Simulation summary

We ran CCSD(T)//ωB97X-D3(BJ) on gaseous Co(allyl)(CO)2 (name: (allyl)dicarbonylcobalt) (remark: not checked against measurements; spin-contaminated) and found that its adiabatic electron affinity is 0.70 eV and its first VDE of the corresponding monoanion is 2.16 eV.